Compound & Space group & System & lab value & Method & Remark & Result \\
\hline
Ni3Cu4 & C2/m, No. 12 & +1.5% uniaxial strain along [010] & - & LDA & doubtful & D(E) averaged from about 0.2 eV below to about 0.2 eV above E_F 0.837 states/eV per atom \\
VWS2Se2 & P3m1, No. 156 & - & - & LDA & - & magnetic moment per atom 0.00 μB/atom \\
InGa2AlO6 & Cm & at 3 GPa & - & PW91 & - & conduction-band effective mass 0.24 mₑ \\
SnTiS2Se2 & P2/m, No. 10 & - & - & LDA & without LO-TO splitting & top zone-centre optical mode 338 1/cm \\
ZnAg2Sn & Fm-3m, No. 225 & - & - & PBEsol & - & D(E) averaged from about 0.2 eV below to about 0.2 eV above E_F 0.327 states/eV per atom; average Fermi velocity 11.00 10⁵ m/s \\
TbIrSi2 & Immm, No. 71 & - & - & PBE & - & maximum distance from Si to its first-shell neighbors 2.653 Å \\
CoCuAl3 & I4mm & +1% biaxial strain in the (001) plane & - & PBEsol & - & V/N 13.0 A^3/atom \\
AlSc3O6 & R3 & - & - & PET-MAD-S 1.6 (machine-learned potential) & - & V/N 10.8 A^3/atom \\
cubic gallium(III) antimonide & - & - & band gap 0.7 eV (cubic, 300 K) & B3PW91 & - & calculated band-gap energy 0.63 eV \\
FeNiTi2O6 & R3, No. 146 & - & - & revPBE & - & magnetic moment per atom 0.60 μB/atom \\
Pt5InP & P4/mmm, No. 123 & -1% biaxial strain in the (110) plane & - & PET-MAD-S 1.6 (machine-learned potential) & - & V/N 15.6 A^3/atom \\
rock salt hafnium(IV) carbide & - & - & - & PBE & - & V/N 12.5 A^3/atom \\